Within PBEsol, the band of the antisymmetric deformation of CH3 bonded to three Mo (mixed with the umbrella of CH3 bonded to three Mo; the lower in wavenumber of 2 such; one mode per cell) at the reacting site after the step OMe* → O* + CH3* (earlier: OMe is adsorbed alone) on clean Mo(110) (cell covering 1.1 square nanometres) (remark: not checked against measurements; the product may have lower forms) is found to have an infrared intensity per cell for polarization perpendicular to the surface of 1.9 km/mol.

Rh impurity in Nb [Im-3m, #229] was studied in PBEsol on r²SCAN geometries (remark: the same calculation in r2SCAN missed its lab check), where its equilibrium activation energy for diffusion by the interstitial mechanism, relative to its most stable site equals 3.73 eV.

A surface Ta atom (bonded to 10 Ta, and to Cl and Al of the adsorbate; level with the adsorbate-free surface's top heavy atom) beside reacted AlMe2Cl (split into C2H5Al (on Ta), H (on Ta) and Cl (on Ta)) on clean Ta(110) (coverage 0.81 × 10¹⁴ cm⁻²) was studied in RPBE ΔSCF on r²SCAN+rVV10 geometries (remark: its lab check passed, but had no case like this; other products may be lower), where its EB(Ta 4f7/2) (EF = 0, calibrated to one experimental line) equals 21.97 eV and its Ta 4f7/2 BE shift from the substrate signal equals 0.40 eV.

Rh_2/θ-TaN(0001) with 1 ML NH occupying the next N sites (most favorable adsorption geometry found, cluster unreacted with the surface) was studied in RPBE (remark: the same calculation in r2SCAN+rVV10 missed its lab check; a much lower form counts as reacted only by a slightly stretched bond; rests on an intact structure that is metastable against reacting with the surface; an idealized termination), where its E_f/atom, referenced to the bulk metal equals 3.32 eV and its binding energy per atom relative to free atoms (positive = bound) equals 1.66 eV.

Within r²SCAN+rVV10, a t-HfO2 (112) slab in vacuum (P42/nmc, 8 cation layers) (hkl in the 3.6 × 3.6 × 5.2 Å cell setting, O → 2 F substitution at a coverage of 1 per 36 Å² on each surface) (remark: not checked against measurements; the bare film is only metastable; it may have no barrier to the lower form; only metastable) is found to have a reaction energy relative to the bare film per O replaced by 2 F, consuming HF and releasing H2O (negative if favorable) of -3.507 eV and a change in ionization potential relative to the bare film (from the bulk VBM, averaged over both surfaces) of 2.86 eV.

the release of adsorbed cyclopentadienyl and SiI from cyclo[CH(SiI)CHCHCHCH]* on Si-terminated ZrSi2(021) (axis setting c < a < b) was studied in harmonic transition-state theory on rev-vdW-DF2 (remark: this method missed its lab check on barriers), where its lg(k_fwd/s⁻¹) at 200 °C equals 11.3, its lg(k_fwd/s⁻¹) at 300 °C equals 11.8, its lg(k_fwd/s⁻¹) at 400 °C equals 12.1 and its log10 of the backward rate constant in site⁻¹ s⁻¹ at 300 °C and unit coverages equals 5.8.

An O atom (neighbours Ga at 2.08 Å (which has 5 O), In at 2.17 Å (4 O), In at 2.25 Å (5 O), In at 2.32 Å (6 O); 3.05 Å from the defect) at an O vacancy (charge +2; the missing O was bonded to 3 In; nearest metals In at 2.3 Å, In at 2.6 Å, Ga at 2.9 Å, In at 3.3 Å and Ga at 3.4 Å) in non-crystalline In-Ga oxide of metal composition In:Ga = 2:1 was studied in r²SCAN with a full core hole (remark: such values missed their lab check; a learned potential made the glass), where its O K-edge XAS onset shift vs. the same atom in the defect-free structure equals -0.06 eV and its O K-edge XANES centroid shift (same atom, with defect minus without) equals -0.27 eV.

An O atom (in CO; bonded to C) of the adsorbed product of the step W(CO)6 → W(CO)5* + CO* on bare Cu(111) (coverage 1.14 per nm²) was studied in r²SCAN on r²SCAN+rVV10 geometries (remark: the product may have lower forms), where its O Bader charge (ground state) equals -1.06 e, its QTAIM charge of O in the presence of the core hole, including the hole's charge equals -0.72 e and its screening electrons gained by the adsorbate with the core hole (Bader count, which overstates charge transfer) equals 1.02.

the (10-10) surface of GaN, capped with one NH2 per top-layer Ga and one H per top-layer N, after uptake of 4.1 HF per nm² (simulation cell with a 0.99 nm² cross-section parallel to the surface) was studied in rev-vdW-DF2//r²SCAN+rVV10, where its change in vacuum level on surface modification, aligned to the potential in the slab interior equals -0.20 eV.

rutile TiO2 with 2 Al for Ti and 1 Mo for Ti in 16 formula units (lowest arrangement found, stress-free, space group Cm, the ideal rutile cell's axes a ≤ b) was studied in PBEsol on r²SCAN+rVV10 geometries (remark: not checked against measurements), where its ⟨Z*aa⟩ of Ti equals 5.88 e, its average Z*bb(Ti) equals 5.88 e, its ⟨Z*cc⟩ of Ti equals 7.37 e, its ⟨Z*aa⟩ of Al equals 3.81 e, its average Z*bb(Al) equals 3.81 e and its ⟨Z*cc⟩ of Al equals 3.64 e.

An In atom (bonded to 6 O; 3.86 Å from the defect) at interstitial H (charge +1; as a hydroxyl; nearest metals Zn at 2.5 Å, In at 2.8 Å, In at 2.9 Å, In at 2.9 Å and In at 3.0 Å) in amorphous phase of In-Ga-Zn-O with 10:1:1 cation stoichiometry was studied in r2SCAN (remark: not checked against measurements; a learned potential made the glass; without the cell's charged background, about 0.2 eV higher per unit of positive charge; with the core hole its sign may differ), where its ΔEB(In 1s, initial state) with respect to the pristine-film In average equals -0.25 eV and its initial-state In 1s core-level binding energy shift relative to the same atom in the defect-free structure equals 0.04 eV.

Within r²SCAN+rVV10, a single Pt adatom on Rh(111) (unreacted with the surface) (remark: this method missed its lab check; the slab's magnetism may be an artefact) is found to have an atomic binding energy to the surface, referenced to the atom in vacuum (positive if bound) of 4.95 eV.